First-principles data

According to SevenNet-0 (machine-learned potential), AsNa2SbZn2 in P4mm, No. 99 has a formation energy of -0.37 eV per atom.